Simulation summary

Formula & Space group & Theory & Remark & Result \\
\hline
HfPtCuAl & F$\bar{4}$3m & r2SCAN & - & bulk modulus B 176 GPa \\
Cu$_2$Fe$_3$PdO$_8$ & R$\bar{3}$m & r²SCAN+U & - & ΔE$_f$ -1.2 eV/atom \\
RbPO$_2$F$_2$ & Pnma & r2SCAN & - & rubidium 4p occupation number per atom 6.0; barycentre of the filled part of the Rb 4p band referenced to the valence band edge E$_v$ -7.61 eV; phosphorus 3p occupation number per atom 1.1; barycentre of the filled part of the P 3p band referenced to the valence band edge E$_v$ -4.46 eV; oxygen 2p occupation number per atom 5.0; barycentre of the filled part of the O 2p band referenced to the valence band edge E$_v$ -1.52 eV \\
C$_{14}$H$_{10}$Cl$_2$N$_2$ & P2$_1$/c & r²SCAN+rVV10 & - & mean atoms-in-molecules (AIM) charge on C 0.10 e; mean atoms-in-molecules (AIM) charge on H 0.08 e; mean atoms-in-molecules (AIM) charge on N -0.83 e; mean atoms-in-molecules (AIM) charge on Cl -0.27 e \\
RbP$_{15}$ & P$\bar{1}$ & r²SCAN+rVV10 & - & in-plane electron effective mass 0.93 mₑ; density-of-states mass of conduction electrons 1.2 mₑ; N$_C$ (300 K) 3.1e+19 cm⁻³; energy distance from the lowest conduction band to the next 0.14 eV; effective mass (holes) 3.6 mₑ; effective mass of holes within the layers 2.8 mₑ \\
NiIn(BO$_3$)$_2$ & P$\bar{1}$ & HSE06 & - & maximum absolute site-projected moment within Ni spheres 0.94 Bohr magnetons \\
Ba$_2$SrPt$_9$ & R$\bar{3}$m & r2SCAN & - & stiffness coefficient c$_{11}$ 198 GPa; stiffness coefficient c$_{12}$ 106 GPa; stiffness coefficient c$_{13}$ 97.4 GPa; stiffness coefficient c$_{33}$ 230 GPa; stiffness coefficient c$_{44}$ 55.1 GPa; stiffness coefficient c$_{14}$ 7.5 GPa \\
Sc$_4$Sn$_2$N & I4/mmm & r2SCAN & metallic, and in good metals electrons carry most of the heat & bulk-to-shear modulus ratio 1.88; compressional wave velocity 5.51 km s⁻¹; v$_t$ 3.07 km s⁻¹; Debye velocity 3.42 km s⁻¹; Debye temperature (Θ$_D$) 372 K; minimum lattice thermal conductivity 0.87 W m-1 K-1 \\
ordered Ge$_{0.5}$Si$_{0.5}$O$_2$ & P3$_1$21 & GW (G0W0 from r²SCAN) & - & calculated energy gap 8.2 eV \\
Ni2ErB2C & I4/mmm & r2SCAN & - & mean atoms-in-molecules (AIM) basin volume for Er 13.4 Å^3; mean atoms-in-molecules (AIM) basin volume for Ni 11.7 Å^3; mean atoms-in-molecules (AIM) basin volume for B 6.5 Å^3; mean atoms-in-molecules (AIM) basin volume for C 13.6 Å^3 \\
TeS$_7$Cl$_2$ & Pnma & r²SCAN+rVV10 shifted to the HSE06 gap & - & static index of refraction (electronic only) 2.36; electronic dielectric constant 5.59; 589 nm refractive index 2.54; long-wavelength birefringence 0.384; Δn(589 nm) 0.483; Abbe number (ν$_d$) 8.8 \\
Li$_2$MgVO$_4$ & P2/m & r²SCAN+U & - & ΔE$_f$ -2.6 eV/atom \\